Computed values

According to DFT-PBEsol, Ag1 As1 Cd1 S4 in #82 (remark: without LO-TO splitting) has a top optical phonon of 394 cm-1.